At the DFT (r2SCAN) level, Cs$_2$LiInCl$_6$ in R$\bar{3}$m, #166 ((0001) in-plane biaxial strain of +1.6%, no out-of-plane cell relaxation) shows a ⟨d$_{NN}$⟩ of 2.782 angstrom, a shortest In–neighbor distance in the first coordination shell of 2.529 angstrom and a largest In–ligand distance in the first coordination shell of 2.541 angstrom.
At the DFT-PBE level, Ba$_2$VRuO$_6$ in P4/mmm, #123 (applied [100]–[001] shear of +2.4%) shows a ⟨d$_{NN}$⟩ of 2.127 angstrom, a shortest O–neighbor distance in the first coordination shell of 1.872 angstrom and a largest O–ligand distance in the first coordination shell of 2.065 angstrom.
At the DFT-PBE level, orthorhombic FeTe$_2$ (+2% axial strain along [010] at fixed cross-section) shows a ⟨d$_{NN}$⟩ of 2.576 angstrom, a shortest Te–neighbor distance in the first coordination shell of 2.576 angstrom and a largest Te–ligand distance in the first coordination shell of 2.596 angstrom.
According to DFT-PBEsol, Cd3MnAs2I2 in P3m1 (+2% uniaxial strain along [1-100], other dimensions held) has a ⟨d$_{NN}$⟩ of 2.622 angstrom, a shortest As–neighbor distance in the first coordination shell of 2.400 angstrom and a largest As–ligand distance in the first coordination shell of 2.605 angstrom.
At the DFT-PBE level, perite PbBiO$_2$Cl (applied [010]–[001] shear of +2.25%) shows a ⟨d$_{NN}$⟩ of 2.495 angstrom, a shortest Bi–neighbor distance in the first coordination shell of 2.244 angstrom and a largest Bi–ligand distance in the first coordination shell of 2.250 angstrom.
At the DFT (r2SCAN) level, HfNb2CN2 in P3m1 (+6.75% shear strain between [1-100] and [0001]) shows a ⟨d$_{NN}$⟩ of 2.154 angstrom, a shortest C–neighbor distance in the first coordination shell of 2.179 angstrom and a largest C–ligand distance in the first coordination shell of 2.272 angstrom.
At the rev-vdW-DF2 level, ReVS2Te2 in P-6m2, no. 187 (on the lattice of NbReS2Te2) shows a ⟨d$_{NN}$⟩ of 2.551 angstrom and an average distance from the V site to its 6 nearest neighbors of 2.674 angstrom.
At the DFT (LDA) level, Ba$_2$SrTi$_3$O$_9$ in P4mm, #99 ((001) in-plane biaxial strain of +1.6%, no out-of-plane cell relaxation) shows a ⟨d$_{NN}$⟩ of 2.101 angstrom, a shortest O–neighbor distance in the first coordination shell of 1.851 angstrom and a largest O–ligand distance in the first coordination shell of 2.074 angstrom.